formula & system & functional & result \\
\hline
second intermediate in the aqueous cleavage of the Si-N bond of Si(OH)3-NHSi(OH)3 (a cluster model of silicon nitride) by OH⁻ with N(CH3)4⁺ & 3 further explicit waters, etchant at 1 mol/L, its parts already together, associative path; at this point: adduct & ωB97M-V/SMD//B3LYP-D4 & Si-N Wiberg bond order (bond to the leaving group) 0.37; intrinsic atomic orbital charge on the central Si 1.85 e; intrinsic atomic orbital charge on the leaving N -0.96 e \\
first transition state in the aqueous cleavage of the Si-N bond of Si(CH3)(OH)2-NHSiH3 (a cluster model of SiCN) by two HF & 3 further explicit waters, etchant at 1 mol/L, its parts already together, associative path; at this point: Si-F forms & ωB97M-V/SMD//B3LYP-D4 & Si-N Wiberg bond order (bond to the leaving group) 0.53; intrinsic atomic orbital charge on the central Si 1.78 e; intrinsic atomic orbital charge on the leaving N -0.95 e; Si-F Wiberg bond order (forming bond) 0.15 \\